Simulation summary

* UYPb2S6 (R3, no. 146): r2SCAN+rVV10 band centre from the valence band top (filled shells, U 5f) -0.85 eV, electrons per atom (filled shells, S 3p) 4.6, band centre from the valence band top (filled shells, S 3p) -1.98 eV